* Cu2O(100) slab with 5.6 bridge-bonded OH per nm² (native Cu oxide model), reaction Mo(C6H6)2 → C12H11Mo* + H* (by C-H scission), 1.43 nm² supercell, gas pressure 10 Pa: transition-state theory on HSE06-D3(BJ)//r2SCAN+rVV10 (remark: r2SCAN+rVV10 missed its lab check on sticking probabilities; a lower path may exist) Arrhenius activation energy for reaction from the adsorbed state (250 °C) 1.89 eV, log10[k(250 °C)/s⁻¹] for the adsorbed precursor state reacting -5.1, log10 of the rate constant of the reverse reaction in s⁻¹ at 250 °C -5.7
* reduced-density amorphous InGaZnO4 (ρ = 4.75 g cm⁻³), O atom (neighbours Zn at 1.96 Å (which has 4 O), Zn at 2.01 Å (4 O), Zn at 2.09 Å (4 O), In at 2.15 Å (3 O); 3.47 Å from the defect) at an O vacancy holding one H (charge 0; as H on metal; the missing O was bonded to 1 In, 1 Ga and 1 Zn; nearest metals In at 1.8 Å, Zn at 2.0 Å, Ga at 2.3 Å, In at 3.7 Å and Zn at 4.1 Å): LAK on r2SCAN geometries (remark: not checked against measurements; a learned potential made the glass; this form is never the stable one in HSE06) isotropic component of the ¹⁷O hyperfine tensor -92.0 MHz, ¹⁷O hyperfine coupling Axx (smallest-magnitude principal value) -76.0 MHz, ¹⁷O hyperfine coupling Ayy (intermediate-magnitude principal value) -76.0 MHz, ¹⁷O hyperfine coupling Azz (largest-magnitude principal value) -124 MHz
* Si, Tl_Si defect, charge 0, spin 1/2, about C3v symmetry, nucleus: Si with 3 Si at 2.33 Å and 1 Tl at 2.64 Å, with the most spin: DD-PBE0 on HSE06 geometries (remark: probably depends on the cell's size; the isotropic part lacks core polarization) isotropic ²⁹Si hyperfine parameter A_iso -27.3 MHz, anisotropic ²⁹Si hyperfine constant b (A∥ = a + 2b) -21.3 MHz
* adsorbed Si atom on Rh/Si-terminated RhSi(010) (MnP type), without surface reconstruction: r2SCAN (remark: not checked against measurements) hTST prefactor for jumps across [100] 4.1 THz, magnitude of the imaginary frequency at the saddle point, across [100] 3.7 THz
* bare W(110), reaction Mo(cht)(CO)3 → Mo(cht)(CO)2* + CO* (Mo(cht)(CO)3 = tricarbonyl(cycloheptatriene)molybdenum) at a full inhibitor layer of acetic acid (bound by AcOH → C2H3O2* + ½ H2; 7.4 per nm²), less one molecule per cell,, 1.48 nm² cell, gas at 10 Pa: transition-state theory on r2SCAN+rVV10 (remark: not checked against measurements; a lower path may exist; an unconfirmed saddle; with estimated vibrations) Arrhenius activation energy for reaction from the adsorbed state (250 °C) 1.66 eV, log10 of the frequency factor for reaction of the adsorbed molecule in s⁻¹ at 250 °C 9.7, log10[k(250 °C)/s⁻¹] for the adsorbed precursor state reacting -6.3, log10 of the rate constant of the reverse reaction in s⁻¹ at 250 °C -6.9, log10 of the probability of reaction per gas-surface collision at 250 °C -20.1
* reaction SiN(CH3)2* → N(CH3)2* + Si* on Ru/Si-terminated CsCl-type RuSi(110): rev-vdW-DF2 (remark: this method missed its lab check) ETS − EIS, with the adsorbed reactant as initial state 1.23 eV
* interstitial H near the interface of amorphous Al2O3 on β-Ga2O3(-201), d = 1.2 Å from interface 2 into a-Al2O3, bonding: 1 O (q = +1), 1 Ga (q = -1): r2SCAN (remark: one site in one model; one charge is only metastable; the same calculation in HSE06 missed its lab check) (+1/0) CTL referenced to the VBM of β-Ga2O3 4.77 eV, (+1/-1) CTL referenced to the VBM of β-Ga2O3 3.10 eV
* rutile TiO2, F_O defect, charge 0, spin 1/2, about Cs symmetry, nucleus: Ti with 6 O at 1.91 to 2.03 Å, 3.54 Å from the atom with the most spin: DD-PBE0 on HSE06 geometries (remark: not checked against measurements) CQ(⁴⁷Ti) -15.1 MHz
* Si-O scission by HF2⁻(aq) in Si(OH)3-OAl(OH)2(H2O) (Al silicate cluster), plus 3 explicit H2O, etchant conc. 1 M, proceeding associatively: ωB97M-V/C-PCM//B3LYP-D4 (remark: this method missed its lab check; the change with temperature is unreliable; the metal has fewer neighbors than in many solids, so may react far more easily than its film; the metal may hold too few waters; forms with a further bridge, which can be much lower, were left out) log10 of the pseudo-first-order Eyring rate constant per bond in s⁻¹ at 80 °C and 1 mol/L etchant 5.4
* gas-phase reaction Hf(CH3)2Cp2 + HOSiH2OSiH2OH → Hf(OSiH2OSiH2OH)(CH3)2Cp + CpH, second reactant: a molecular model of a pair of neighbouring silanols; surface modeled: silica: PW6B95-D3(BJ)//ωB97X-D3(BJ) (remark: not checked against measurements; a proton relay through the neighboring OH wasn't searched, and can be far lower; another of the model's groups binds in the highest saddle, which may lie too low; part of the path wasn't followed, so the barrier may be higher) singlet TS enthalpy relative to isolated reactants (T = 298 K) 45.1 kJ/mol
* pyrite-type NiP2, structure optimized with r2SCAN: PBEsol + Boltzmann transport with a constant mean free path (remark: not checked against measurements; it has a gap, or nearly one, in some functional, so may be no metal) transverse orbital magnetoresistance ratio averaged over three axes for field times mean free path of 100 T nm 2.6 %, transverse orbital magnetoresistance ratio averaged over three axes for field times mean free path of 1000 T nm 170 %, ordinary (orbital) longitudinal magnetoresistance averaged over three axes at a field–mean-free-path product of 100 T nm 0.13 %, ordinary (orbital) longitudinal magnetoresistance averaged over three axes at a field–mean-free-path product of 1000 T nm 1.3 %
* the gas-phase dissociation SbHMe2 → SbHMe + CH3: CCSD(T)//ωB97X-D3(BJ) (remark: not checked against measurements) bond cleavage energy at 0 K 2.42 eV
* Nb_Al substitutional defect in an Mo(110)/amorphous Al2O3/Mo(110) metal-insulator-metal stack, 2.4 Å from the outermost electrode plane at interface 1, site bonded to 4 O, 8.9×10¹³ cm⁻²: HSE06 (remark: one site in one model; includes another atom's leaving its site) number of electrons transferred from the defect to the electrode (Bader) 0.34, net Bader charge of the Nb atom 2.07 e
* w-AlN(0001) parallel-plate capacitor (NbN(110) plates, shorted, V = 0), 8 cation planes thick, rock-salt NbN strained to fit the film, abrupt single-domain model, at the interface that the polarization points away from: r2SCAN+rVV10 (remark: not checked against measurements) areal density of contacts between nitrogen in the film and niobium in the electrode 13.2 per nm², min. contact length (film N to electrode Nb) 2.08 Å, mean contact distance d(N_film–Nb_electrode) 2.33 Å, areal density of contacts between aluminum in the film and niobium in the electrode 18.0 per nm², min. contact length (film Al to electrode Nb) 2.68 Å, mean contact distance d(Al_film–Nb_electrode) 3.12 Å
* Pb2ZrTiO6 (R3m), N on O's site, on the 9b site with 1 Zr + 1 Ti + 1 Pb neighbours at a mean 2.19 Å, in the growth that favours it most, with chemical potentials relative to the elements of -1.03 eV for N and -2.49 eV for O: r2SCAN with HSE06 band edges (remark: not checked against measurements) formation energy at the VBM for charge state +4 -1.37 eV, formation energy at the VBM for charge state +3 -0.08 eV, formation energy at the VBM for charge state +2 1.11 eV, formation energy at the VBM for charge state +1 2.81 eV, formation energy at the VBM for charge state 0 3.68 eV, formation energy at the VBM for charge state -1 4.72 eV
* F at the Mo/TaN coincidence phase boundary, (110) plane of Mo against the Ta-terminated (0001) plane of WC-type TaN, areal solute density 1/1.05 nm⁻², commensurate 15:14 surface cells, θ = 0.4°, ε(TaN) = 1.4%, -0.7%: PBEsol (remark: the same calculation in r2SCAN missed its lab check; an idealized interface, with no sites tried inside the TaN) solute-induced change in the work of separation per solute atom in the Rice-Wang model, solute on the Mo side after fracture (negative = embrittling) -3.62 eV